Simulation summary

Within DFT-r2SCAN, a Zn atom (neighbours O at 1.95, 1.96 and 2.00 Å; H at 1.63 Å; nearest metal Ga at 2.95 Å; 1.63 Å from the defect) at an O vacancy holding two H (charge 0; as two H on metals; the missing O was bonded to 2 Ga and 1 Zn; nearest metals Ga at 1.9 Å, Zn at 2.1 Å, Ga at 2.5 Å, Ga at 3.1 Å and Zn at 3.4 Å) in amorphous form of InGaZnO4 (remark: such values missed their lab check; a learned potential made the glass) is found to have a C_Q(⁶⁷Zn) of -13.7 MHz and a ηQ of 0.61.